At the r²SCAN level, AlCu$_{2}$Lu in R$\bar{3}$m shows a net spin moment of 0.00 μ_B/atom.

According to r²SCAN, Ba2CoF6 in Fm-3m has a net spin moment of 0.00 μ_B/atom.